formula & case & theory & remark & result \\
\hline
As-doped Si$_3$Ge (P-4m2, 2.08% of Si sites substituted, 7.5×10²⁰ cm⁻³) & ordered alloy, periodic array of neutral dopants, site beside 2 Si and 2 Ge, at the undoped r2SCAN lattice, site symmetry mm2, no spin-orbit coupling & HSE06 on r²SCAN geometries & this method missed its lab check; another form is close in energy, and other methods may prefer it & calculated doping-induced band gap change between the host-like band edges -0.015 eV \\
amorphous InGaZnO$_4$ with a low mass density of 5.53 g cm⁻³ & Ga atom (neighbours O at 1.82, 1.83 and 1.87 Å; H at 1.62 Å; nearest metal Ga at 3.05 Å; 1.62 Å from the defect) at an O vacancy holding one H (charge -1; as H on metal; the missing O was bonded to 1 In, 1 Ga and 1 Zn; nearest metals Ga at 1.8 Å, Zn at 1.9 Å, In at 2.6 Å, Ga at 2.8 Å and Ga at 3.4 Å) & r2SCAN & such values missed their lab check; a learned potential made the glass; metals trap two of the electrons, and in HSE06 such forms are almost never as stable as charge +1 & ⁷¹Ga C_Q 11.0 MHz; η$_Q$ 0.34 \\